tetragonal Ni3Ge (space group No. 139) | r²SCAN | bulk modulus: 214 GPa
monoclinic HgCuKBr4 (space group No. 11) | r2SCAN+rVV10 | closest Cu–Br contact distance: 2.40 Å | closest Hg–Br contact distance: 2.55 Å | closest K–Br contact distance: 3.30 Å